Computed values

PBEsol gives PtCs2Cl2Br2 [Pmm2] (-3% biaxial strain parallel to (001)) a lowest zone-center optical phonon frequency (negative if imaginary) of 50.64 cm-1, an orientationally averaged electronic relative permittivity ε_r,∞ of 2.959 and a directionally averaged long-wavelength refractive index of 1.720.
BEEF-vdW gives cubic double perovskite TaAlSr2O6 (uniaxial strain ε = -2.4% along [001]) a lowest zone-center optical phonon frequency (negative if imaginary) of -45.65 cm-1.
PET-OMAD-S (machine-learned potential) predicts that GaInZn [P4/nmm] has a lowest zone-center optical phonon frequency (negative if imaginary) of 46.35 cm-1.
PBEsol predicts that CoW2Ta3 [P4/mmm] (in the unit cell of Ta3W2Mo) has a lowest zone-center optical phonon frequency (negative if imaginary) of 65.05 cm-1.
r2SCAN+D3(BJ) predicts that AuZrCl6 [P-1] has a lowest zone-center optical phonon frequency (negative if imaginary) of 55.07 cm-1.
PBEsol predicts that ZnHg3Te4 [I-42m] has a lowest zone-center optical phonon frequency (negative if imaginary) of 22.83 cm-1.
PBEsol gives NiCu2Y6Mg3 [Cmmm] (+0.5% biaxial strain parallel to (010)) a lowest zone-center optical phonon frequency (negative if imaginary) of 59.04 cm-1.
PBEsol gives BiSnCu [F-43m] (at 1.5 GPa) a lowest zone-center optical phonon frequency (negative if imaginary) of 92.57 cm-1.
PBEsol predicts that KBe4As3 [P4/mmm] has a lowest zone-center optical phonon frequency (negative if imaginary) of 72.87 cm-1.
SevenNet-0 (machine-learned potential) gives NiZr2Ge [P21/m] (remark: doubtful: it relaxed to a cell whose proportions differ from the given one's by over 8%) a lowest zone-center optical phonon frequency (negative if imaginary) of 72.12 cm-1.
r2SCAN gives CdAl2Pd9 [P-3m1] (in the unit cell of Pd9CdIn2) a lowest zone-center optical phonon frequency (negative if imaginary) of -31.73 cm-1.
HSE06 predicts that beta-Sn [I41/amd] (+2% biaxial strain in the (110) plane, other dimensions held) has a lowest zone-center optical phonon frequency (negative if imaginary) of 46.26 cm-1.
r2SCAN+D3(BJ) gives ZrHf2S3Se3 [P3m1] (on the lattice of ZrPt2S3Se3) a lowest zone-center optical phonon frequency (negative if imaginary) of 35.18 cm-1.
r2SCAN gives AlCo [P213] a lowest zone-center optical phonon frequency (negative if imaginary) of 160.0 cm-1.
PBEsol predicts that Cd2Zn2SSe3 [Amm2] has a lowest zone-center optical phonon frequency (negative if imaginary) of 37.28 cm-1.
r2SCAN predicts that Ga3InP2Sb2 [P3m1] (+3% biaxial strain in (0001), no Poisson relaxation) has a lowest zone-center optical phonon frequency (negative if imaginary) of 41.09 cm-1.